Calculated properties

1. BaCaW2O8 [I-4]: HSE06 (remark: doubtful: it includes the strain energy of another functional's geometry) mixing energy relative to CaWO4 and BaWO4 in the I41/a structure 34.16 meV/atom